First-principles data

At the r2SCAN+U level, YTiSi₂O₇ in C2, No. 5 (300 K) shows a cubic anharmonic force as a percentage of the harmonic force at classical thermal displacements of 13, a four-phonon share of heat-carrying phonon scattering in per cent of 6 and a Wigner coherence term as a percentage of total κ_L of 4.
At the DFT (r2SCAN) level, LaScF₆ in Fm-3m, No. 225 shows a phonon free energy at 50 K of 42 meV atom⁻¹, a phonon free energy at 100 K of 38 meV atom⁻¹, a phonon free energy at 200 K of 19 meV atom⁻¹, a phonon free energy at 298 K of -9 meV atom⁻¹, a phonon free energy at 600 K of -134 meV atom⁻¹ and a phonon free energy at 1000 K of -359 meV atom⁻¹.